With transition-state theory on r²SCAN+rVV10 (no better than guessing on published processes), we obtain for the initial uptake of tricarbonyl(trimethylenemethane)ruthenium after the inhibitor bis(dimethylamino)dimethylsilane (100 Pa; a full layer wherever it stays) on Ru(0001) (bare) vs. AlN(0001) (top Al sites: 3/4 NH₂, 1/4 NH₃) (under 10 Pa of precursor) (remark: this method missed its lab check on sticking probabilities; first steps on ideal surfaces, not a film's selectivity; this approach missed its lab check on selectivity; uptake on AlN may be too low; uptake on Ru(0001) may be too high) a base-10 logarithm of the uptake rate on Ru(0001) relative to AlN at 150 °C of 11.3, a base-10 logarithm of the uptake rate on Ru(0001) relative to AlN at 250 °C of 8.9 and a base-10 logarithm of the uptake rate on Ru(0001) relative to AlN at 350 °C of 7.2.